Computed values

We ran r²SCAN on the (010) face of triclinic GdGa₁₈B₅N₂₄ [P1] and found that its γ_surf is 1.39 J m-2.
We ran r²SCAN on the (112̄0) face of rhombohedral Fe₃Al₁₃ [R3c] (without spin polarization) and found that its γ_surf is 1.51 J m-2.
We ran r²SCAN on the (100) face of cubic Sc₆Ti₆Ta₄C₁₅ [Im3̄m] and found that its γ_surf is 1.63 J m-2.
When the (112) surface of HfTe [I41md] is calculated with r2SCAN+rVV10, the γ_surf is 1.32 J m-2.
When the (100) surface of Sc2Hf3 [Cmcm] is calculated with r²SCAN, the γ_surf is 1.18 J m-2.
When the (100) face of monoclinic Ga₂(NH₂)F₅ [C2] is calculated with r²SCAN, the γ_surf is 0.69 J m-2.
We ran r²SCAN on the (022̄1) face of rhombohedral YAg₄Sn₃Te₈ [R3̄m] and found that its γ_surf is 0.34 J m-2.
When the (100) face of tetragonal BeMoO₄ [I4̄] is calculated with r2SCAN+rVV10, the γ_surf is 0.44 J m-2.
We ran r2SCAN+U+rVV10 on the (311) face of orthorhombic Fe₂O(NO₃)₄ [Fdd2] (remark: may be polar) and found that its γ_surf is 0.29 J m-2.
When the (010) face of orthorhombic MgAl₆GeP₈ [Pmn2₁] is calculated with r²SCAN, the γ_surf is 0.76 J m-2.
When the (011) face of orthorhombic Nb₂N₃ [Immm] is calculated with r²SCAN, the γ_surf is 1.01 J m-2.
We ran r²SCAN on the (110) surface of Pt3Ga3Ge4 [Im-3m] and found that its γ_surf is 0.80 J m-2.
We ran r²SCAN on the (001) face of cerussite (PbCO₃) [Pnma] and found that its γ_surf is 0.31 J m-2.
We ran r²SCAN on the (021) face of triclinic Ba₇Sr₆Hg(O₂)₁₄ [P1̄] (remark: may be polar) and found that its γ_surf is 0.46 J m-2.
We ran r²SCAN on the (310) face of monoclinic Be₁₅PtSe₁₆ [C2/m] (remark: perhaps lowered by a distortion) and found that its γ_surf is 0.03 J m-2.
We ran r²SCAN on the (1-11) surface of Sr5La3Ru4Ta4O24 [P1] and found that its γ_surf is 1.30 J m-2.
We ran r²SCAN on the (112̄6) face of rhombohedral Sr₄Ti₃GeO₁₂ [R3̄m] and found that its γ_surf is 1.20 J m-2.
When the (001) face of tetragonal Lu₂Sc₄WN₈ [P4̄m2] is calculated with r²SCAN, the γ_surf is 0.49 J m-2.
When the (100) face of monoclinic Pd₅Pb₃ [C2/c] is calculated with r²SCAN, the γ_surf is 0.88 J m-2.
When the (103) face of tetragonal Mn₃Co₄Al [I4/mmm] is calculated with r²SCAN, the γ_surf is 2.63 J m-2.
We ran r2SCAN+rVV10 on the (031) face of orthorhombic LiMg₂Al₉Sb₈Te₄ [I222] and found that its γ_surf is 0.64 J m-2.
We ran r²SCAN on the (111) face of cubic MoNi₁₀B₃ [Fm3̄m] (without spin polarization) and found that its γ_surf is 2.26 J m-2.
When the (10-12) surface of ScInAl2O6 [P-3m1] is calculated with r²SCAN, the γ_surf is 1.49 J m-2.
We ran r2SCAN+rVV10 on the (110) face of cubic K₂HgTe [Fm3̄m] and found that its γ_surf is 0.34 J m-2.
When the (110) surface of Sr3Al2Si3O12 [Ia-3d] is calculated with r²SCAN, the γ_surf is 1.35 J m-2.
When the (100) face of monoclinic Ca₂O(O₂) [P2/c] is calculated with r2SCAN+rVV10, the γ_surf is 0.64 J m-2.
We ran r²SCAN on the (331) face of cubic Laves phase HfCr₂ and found that its γ_surf is 2.35 J m-2.
When the (001) face of orthorhombic Mg₂CdAs₂ [Ibca] is calculated with r²SCAN, the γ_surf is 1.01 J m-2.
When the (102) surface of NiS [P42/m] (no spin) is calculated with r²SCAN, the γ_surf is 0.91 J m-2.
When the (112̄0) face of rhombohedral SrPbGaTaO₆ [R3] is calculated with r²SCAN, the γ_surf is 1.16 J m-2.
We ran r²SCAN on the (112̄2) face of hexagonal Y₇Ga₁₆Bi [P6/mmm] and found that its γ_surf is 1.09 J m-2.
We ran r2SCAN+rVV10 on the (101̄4) face of trigonal MoSeS [P3m1] (remark: may be polar) and found that its γ_surf is 1.27 J m-2.